Formula & Space group & System & Theory & Remark & Result \\
\hline
rhombohedral cesium thallium fluoride Cs3TlF4 & R3m & - & SevenNet-l3i5 (machine-learned potential) & without LO-TO splitting & top optical phonon 203 cm⁻¹ \\
Sr2MnNbO6 & Fm-3m & started as I4/mmm & LAK & - & density of states within about 0.2 eV of the Fermi level 0.160 states/eV per atom; spin polarisation near the Fermi level 100 %; largest spin moment on one atom 3.740 μB \\
YGaI & P-3m1 & - & PET-OMat-S (machine-learned potential) & doubtful: it includes the strain energy of another functional's geometry & energy of formation -1.1 eV per atom \\
hexagonal titanium aluminum oxide Ti2AlO & P6_3/mmc & - & r2SCAN meta-GGA & - & energy of formation -1.6 eV per atom \\
La2FeO4 & I4/mmm & - & rMS-RPBEl & - & density of states within about 0.2 eV of the Fermi level 0.267 states/eV per atom; spin polarisation near the Fermi level -54.00 %; largest spin moment on one atom 3.051 μB \\
orthorhombic Mo-Ag compound MoAg2 & Immm & - & SevenNet-0 (machine-learned potential) & - & energy of formation 0.5 eV per atom \\
NaGaSe2 & Ibam & - & rev-vdW-DF2 & - & mean electron mass 0.33 electron masses \\
monoclinic ordered In0.5Al0.5Cl3 & C2 & - & EV93 & - & extinction coefficient at 193 nm 0.260; long-wavelength refractive index (mean over directions) 1.712 \\
GeSnO2I2 & P4mm & - & DFT-LDA & doubtful: it relaxed to a cell whose proportions differ from the given one's by over 8% & volume 20 Å³ per atom \\
cubic Hf-Fe-Mg compound HfFeMg4 & F-43m & - & SevenNet-l3i5 (machine-learned potential) & not the ground state; without LO-TO splitting & top optical phonon 481 cm⁻¹ \\
CoPt2Ni5 & Cmmm & - & EAM (force field) & - & bulk modulus 206 GPa \\
trigonal cobalt platinum ruthenium silicide CoPtRu2Si5 & P3m1 & - & r2SCAN+rVV10 & - & energy of formation -0.3 eV per atom \\
tetragonal Sc-Ti-Ni compound Sc4TiNi5 & P4/mmm & - & DFT (PBEsol) & - & volume 15 Å³ per atom \\
monoclinic silver chloride AgCl4 & C2/m & - & r2SCAN+D3(BJ) & doubtful & density of states within about 0.2 eV of the Fermi level 0.600 states/eV per atom \\
B2AsBi & R3m & - & r2SCAN meta-GGA & - & bulk modulus 102 GPa \\
tetragonal V-Ir compound V2Ir & I4/mmm & - & HSE12s & - & volume 13 Å³ per atom \\
Mn4NiC2As & P-6m2 & +0.8% biaxial strain in the (11-20) plane & DFT (PBEsol) & - & density of states within about 0.2 eV of the Fermi level 0.735 states/eV per atom; spin polarisation near the Fermi level -11.46 %; largest spin moment on one atom 2.070 μB; energy relative to the unstrained cell 1.359 meV/atom; mean in-plane stress, positive in tension 2.650 GPa \\
Rh4CuAl5 & P4/mmm & +2.4% biaxial strain in the (001) plane & r2SCAN meta-GGA & - & strain normal to the (001) plane -2.025 % \\
orthorhombic lanthanum chromium carbide LaCrC2 & Amm2 & - & BLYP & - & net moment 0.3 μB per atom \\
trigonal Rb2PtC6N6 & P-31m & on the lattice of K2PtC6N6 & HSE06 hybrid DFT & - & computed band gap 7.4 eV \\
monoclinic Sn8Ge3C5 & Pm & - & DFT (PBEsol) & - & energy of formation 0.6 eV per atom \\
CoSCl & C2/m & - & HSE06 hybrid DFT & - & computed band gap 2.5 eV \\
tetragonal vanadium manganese silicide V5MnSi2 & P-4m2 & - & mBEEF & - & density of states within about 0.2 eV of the Fermi level 0.628 states/eV per atom \\
C7H13ClN2O5 & P21/c & +2.4% shear strain between [001] and [010] & HSE06+D3(BJ) & - & mean electron mass 3.71 electron masses \\